hexagonal Sc$_2$AlO (No. 194) by optB86b-vdW -> density of states within about 0.2 eV of the Fermi level 0.406 states/eV per atom
cubic KNa$_2$P (No. 225) by GGA-PBEsol -> bulk modulus 25 GPa
LaAuAlSi2 (#107) by SCAN+rVV10 -> density of states within about 0.2 eV of the Fermi level 0.237 states/eV per atom
monoclinic HgSn$_2$ZnSe$_4$ (No. 12) by LDA -> calculated band gap 0.00 eV
trigonal Nb$_2$Os (No. 164) by SevenNet-l3i5 (machine-learned potential) (remark: without LO-TO splitting) -> highest zone-center phonon frequency 198 cm⁻¹
TiRh2Zn (Fm-3m) by WC -> formation energy -0.80 eV per atom
orthorhombic Ga$_3$AlAs$_2$P$_2$ (No. 25) by HSE06 -> calculated band gap 1.91 eV
rhombohedral Ge$_4$SSe$_2$Te (No. 160) by r²SCAN -> lattice constant a 3.949 Å, lattice constant c 42.96 Å, density 5.223 g/cm³, mean distance to the nearest neighbour 2.645 Å
rhombohedral Ba$_2$AuP (No. 160) by r²SCAN (remark: doubtful) -> hole mass (harmonic mean over directions) 4.714 m_e
monoclinic Cd$_2$Sn$_2$PAs$_3$ (No. 5) by PET-OMat-S+D3(BJ) (machine-learned potential) -> shear modulus (Hill average) 23.37 GPa, Young's modulus (Hill average) 61.05 GPa, Poisson's ratio (Hill average) 0.306, longitudinal speed of sound in a polycrystal 3.930 km/s, transverse speed of sound in a polycrystal 2.077 km/s, elastic Debye temperature 229.0 K
orthorhombic NbPt (No. 38), +1% uniaxial strain along [001] by HSE06 -> density of states within about 0.2 eV of the Fermi level 0.580 states/eV per atom, energy relative to the unstrained cell 1.111 meV/atom, uniaxial stress, positive in tension 2.085 GPa
orthorhombic VSe$_2$ (No. 61), on the lattice of HfSe2 by HSE06 -> largest spin moment on one atom 1.997 μB